Computed values

bare W(110) slab, reaction HfCpCl3 → Hf(C5H5)Cl2* + Cl* (HfCpCl3 = trichloro(cyclopentadienyl)hafnium) at a full inhibitor layer of butanethiol (bound by BuSH → C4H9* + S* + ½ H2; 2.7 per nm²), less one molecule per cell,, surface cell area 1.48 nm² by r2SCAN+rVV10 -> Bader charge on the reacting Hf atom in the transition state 1.87 e, Bader charge on the reacting Cl atom in the transition state -0.66 e
hydroxylated (101) surface of α-cristobalite SiO2, 4.9 OH nm⁻², all single silanols, reaction O-Hf(C5H5)(NMe2)2* + HCOOH → O-Hf(C5H5)(NMe2)(O2CH)* + HNMe2 (co-reactant's ligand exchange; following O-H* + HfCp(NMe2)3 → O-Hf(C5H5)(NMe2)2* + HNMe2; the grafted Hf is bonded to one O of the surface), 1.63 nm² supercell by r2SCAN+rVV10 -> Bader charge on the reacting Hf atom in the transition state 2.45 e, Bader charge on the reacting N atom in the transition state -1.25 e, Bader charge on the reacting H atom in the transition state 0.60 e
HfO2(-111) (monoclinic, fluorinated surface, 18.3 F/nm²), ligand transfer F* + BCl3 → Cl* + BFCl2, which hands Cl to a top Hf atom (originally bonded to 5 F and 3 O; already with 1 Cl in place of as many F), 1.31 nm² supercell by r2SCAN+rVV10 (remark: the starting surface has a lower form; the surface is metastable, as it has a lower form) -> Bader charge on the reacting Hf atom in the transition state 2.72 e, Bader charge on the reacting F atom in the transition state -0.85 e, Bader charge on the reacting B atom in the transition state 2.18 e, Bader charge on the reacting Cl atom in the transition state -0.56 e
bare Ru(0001) slab, reaction HfCl4 → HfCl3* + Cl* at a full inhibitor layer of pyridine (bound by pyridine → pyridine*; 2.5 per nm²), surface cell area 1.57 nm² by r2SCAN+rVV10 (remark: the inhibitors move aside, over an unknown barrier) -> Bader charge on the reacting Hf atom in the transition state 2.29 e, Bader charge on the reacting Cl atom in the transition state -0.61 e
HfF4(100) with a single HfF4 unit added, ligand transfer F* + Al(CH3)3 → CH3* + AlF(CH3)2, which hands CH3 to the added Hf atom (originally bonded to 6 F), 1.52 nm² supercell by r2SCAN+rVV10 -> Bader charge on the reacting Hf atom in the transition state 2.75 e, Bader charge on the reacting F atom in the transition state -0.76 e, Bader charge on the reacting Al atom in the transition state 2.40 e, Bader charge on the reacting C atom in the transition state -0.52 e